DFT results

Si3N4 in P31c, α-Si3N4-type structure, in shear on (0001) along [11-20], other stresses relaxed by r²SCAN (remark: the indices depend on the axes' setting, which may be turned 180° about c from the usual one) -> Si-N bond length (most elongated bond of this type) under a shear strain of 0% 1.737 Å, Si-N bond length (most elongated bond of this type) under a shear strain of 1.4% 1.741 Å, Si-N bond length (most elongated bond of this type) under a shear strain of 3.5% 1.748 Å, Si-N bond length (most elongated bond of this type) under a shear strain of 7% 1.760 Å, Si-N bond length (most elongated bond of this type) under a shear strain of 10.5% 1.775 Å, Si-N bond length (most elongated bond of this type) under a shear strain of 14% 1.791 Å